{"formula": "BeSe (beryllium selenide)", "sg": "F-43m, no. 216", "case": "under uniaxial tension along [100], all other stress components relaxed", "xc": "r²SCAN", "transverse strain along [010] at 1% tensile strain [%]": -0.3, "transverse strain along [010] at 2.5% tensile strain [%]": -0.7, "transverse strain along [010] at 5% tensile strain [%]": -1.3, "transverse strain along [010] at 7.5% tensile strain [%]": -1.8, "transverse strain along [010] at 10% tensile strain [%]": -2.2, "transverse strain along [010] at 12.5% tensile strain [%]": -2.6}